Calculated properties

formula, case, theory, remark, result
H-terminated Si(111) (one H per top Si atom) with 7.8 H per nm² replaced by Br, "removal of one surface atom as SiBr4(g), cell area 1.15 nm²", r2SCAN+rVV10, not checked against measurements; an upper bound, "removal energy at the easiest site found, with any ligands taken from the surface 6.63 eV"
a-In–Ga–Zn–O with cation ratio In:Ga:Zn = 1:1:4, "O atom (bonded to 4 Zn; 3.38 Å from the defect) at an O vacancy (charge 0; the missing O was bonded to 1 Ga and 2 Zn; nearest metals Ga at 1.5 Å, Zn at 1.7 Å, Zn at 1.7 Å, Zn at 3.4 Å and Zn at 3.4 Å)", LAK on r2SCAN geometries, such values missed their lab check; a learned potential made the glass, ¹⁷O quadrupolar coupling constant C_Q -2.16 MHz
single adatom of Mo on W(110) with one quarter of its top-layer sites taken by Pb, -, r2SCAN+rVV10, "the adatom is metastable, as it's lower once it enters or rearranges the surface; the added element's arrangement is assumed", energy change on exchange with a surface atom -2.361 eV
low quartz (silicon(IV) oxide), "Mg(Si)–Mg(Si) pair, charge state 0", r2SCAN, -, "q_Bader(O) for one atom 2.0 Å from the defect center -1.61 e; partial charge q from Bader analysis of one O atom 2.1 Å away from the defect center, the lower in signed value of 2 types there -1.61 e; net Bader charge of one oxygen atom located 2.1 Å from the center of the defect, for the higher-valued of 2 kinds of site there -0.86 e; partial charge q from Bader analysis of one O atom 2.5 Å away from the defect center, the lower in signed value of 2 types there -1.57 e; net Bader charge of one oxygen atom located 2.5 Å from the center of the defect, for the higher-valued of 2 kinds of site there -0.07 e; q_Bader(O) for one atom 2.7 Å from the defect center -1.59 e"